Computed values

With DFT-r2SCAN, we obtain for Sn substituting for As (site 1 of 2) in In2Al2PAs3 (Amm2) (1 in 12) a substitutional energy of 2.21 eV.
With DFT-PBEsol, we obtain for a thin (001)-oriented layer of Fe-Co compound Fe4Co3 (around 10 Å thick, {100} surface in the parent cubic setting, substitutional Ru on the outermost Fe sites) a magnetic moment per atom of 1.85 Bohr magnetons per atom.
With DFT-r2SCAN, we obtain for the (001) surface of CsInBr2 (C2/c) (16.7 Å film) (remark: doubtful: it includes the strain energy of another functional's geometry) a γ_surf of 0.07 J/m^2.
Calculations on the (001) face of lithium yttrium sulfide LiYS2 (I4_1/amd, no. 141) (11.0 Å thin film) with r2SCAN+rVV10 yield a theoretical minimum direct energy gap of 2.487 eV.